crystal  symmetry  system  theory  remark  result
Ni₈Si  I4/mmm  Zn_Ni defect (next to 11 Ni and 1 Si), on 1 of 24 sublattice sites  r2SCAN meta-GGA  doubtful  total spin moment per cell 9.881 μ_B
KHgTlTe  F-43m  Bi substituting for Te, 1 in 8  HSE06 hybrid DFT  -  total spin moment per cell 1 μ_B; maximum local spin moment 0.252 μ_B
beta-GaSe  -  Mo_Ga defect, on 1 of 16 sublattice sites  rev-vdW-DF2  doubtful  total spin moment per cell 1 μ_B; maximum local spin moment 0.793 μ_B
cubic CrN  -  Pd_Cr defect, on 1 of 16 sublattice sites  MS1  not the ground state; doubtful  total spin moment per cell 43.84 μ_B
YAlO₃ perovskite  -  H_O defect (5-fold site), 8.33% H doping  r2SCAN meta-GGA  -  total spin moment per cell 1 μ_B; maximum local spin moment 0.120 μ_B
MgCdGe₂P₄  I4̄  Ag_Cd defect, on 1 of 5 sublattice sites  r2SCAN meta-GGA  doubtful: the moment doesn't fit the electron count, so bands are partly filled on this k-mesh  total spin moment per cell 0.750 μ_B; maximum local spin moment 0.099 μ_B
two-layer pseudowollastonite (CaSiO3)  C2/c  Bi substituting for Si (site 1 of 2), 1 in 6  r2SCAN+D4  -  total spin moment per cell 1 μ_B; maximum local spin moment 0.383 μ_B
In₇Te₁₀  R32  Mo_In defect (site 1 of 3), on 1 of 14 sublattice sites  vdW-DF2  -  total spin moment per cell 1 μ_B; maximum local spin moment 0.867 μ_B
MgPdCuO₄  Imma  Au_Cu defect, on 1 of 4 sublattice sites  SCAN+rVV10  doubtful: the moment doesn't fit the electron count, so bands are partly filled on this k-mesh  total spin moment per cell 2.516 μ_B; maximum local spin moment 0.673 μ_B
ZrRhPdNi  Pmmm  Zn substituting for Rh, 1 in 8  N12  doubtful  total spin moment per cell 0.001 μ_B
CsNO2  P3121  Ge substituting for N, 16.7% Ge  mBJ  -  total spin moment per cell 1 μ_B; maximum local spin moment 0.282 μ_B
YSc₃Al₂N₆  P2/m  neutral V_Sc defect (site 2 of 2), 24 atoms per supercell  rSCAN  doubtful: the moment doesn't fit the electron count, so bands are partly filled on this k-mesh  total spin moment per cell 1.824 μ_B; maximum local spin moment 0.176 μ_B
monoclinic Ba₂CuSi₂O₇  -  neutral V_Ba defect, 24 atoms per supercell  DFT (PBEsol)  -  total spin moment per cell 0.000 μ_B; maximum local spin moment 0.000 μ_B
Ag2CdSiS3Se  Cm  As substituting for Se, 1 in 4  r2SCAN meta-GGA  -  total spin moment per cell 1 μ_B; maximum local spin moment 0.269 μ_B
ScSi2NbO8  I-4  Ga substituting for Si (site 2 of 2), 1 in 4  DFT (PBEsol)  -  total spin moment per cell 0.963 μ_B; maximum local spin moment 0.087 μ_B
CsAgBr₂Cl  I4/mmm  neutral Br_Ag defect (4-fold site), 30 atoms per supercell  r2SCAN meta-GGA  doubtful: the moment doesn't fit the electron count, so bands are partly filled on this k-mesh  total spin moment per cell 0.514 μ_B; maximum local spin moment 0.067 μ_B